DFT results

Rb3Ni4F12 (P4/mmm) was studied in r2SCAN meta-GGA, where its net magnetic moment equals 0.00 μB per atom. Within r2SCAN meta-GGA, ThVN3 (No. 161) is found to have a net magnetic moment of 0.00 μB per atom.